formula, symmetry, case, theory, site-projected magnetic moment of the outermost Mn atoms [Bohr magnetons]
MnNb3S6, No. 182, "(10-10) facet, top layer half a layer of Nb2S4, then MnNb2S4", r2SCAN, 4.00